crystal & case & theory & remark & activation barrier from reactants adsorbed at infinite separation [eV] \\
\hline
the reaction Rh(acac)(cod)* + O* → Rh(cod)* + CH3C(O)2CHC(CH3)O* on Rh(111) & acac: acetylacetonate, cod: 1,5-cyclooctadiene & optB88-vdW//rev-vdW-DF2 & the same calculation in rev-vdW-DF2 missed its lab check; the saddle is only one stage's, and another may be higher; DFT didn't follow the whole path & 1.22 \\